Simulation summary

compound & symmetry & case & method & remark & result \\
\hline
orthorhombic NdRhSi2 (110) surface & #63 & Nd termination above Si & DFT-r2SCAN & - & work function φ 3.1 eV \\
fluorite-type NiSi2 (100) surface & - & half a plane of Ni termination above 2 Si & DFT-r2SCAN & - & outward shift δz of outer Ni atoms with respect to mid-slab -0.44 Å \\
BiSbTe3 & #166 & substitutionally disordered alloy & r2SCAN+rVV10 & - & enthalpy of formation -0.2 eV atom⁻¹ \\
trigonal Sr2MgH6 & #164 & Er substituting for Sr & r2SCAN with HSE06 band edges & further charges may be stable & unpaired electron count excluding 4f shells at charge +1 0.00; unpaired electron count excluding 4f shells at charge 0 1 \\
tetragonal Eu5Pb3 (100) surface & #140 & Eu termination above Pb & DFT-r2SCAN & - & work function φ 3.2 eV \\
monoclinic double perovskite Sr2InNbO6 (010) surface & - & O termination above O, from the bulk band edges & DFT-r2SCAN & - & EA 2.8 eV \\
monoclinic HfO2 & - & complex formed by Ti substituting for Hf and C substituting for O & DFT-r2SCAN & - & metastable (−1/−2) defect level above the top of the valence band 2.25 eV \\
monoclinic Hf2Ti2C3 (201) surface & #12 & Ti termination above C & DFT-r2SCAN & - & surface energy per unit area 2.3 J m⁻² \\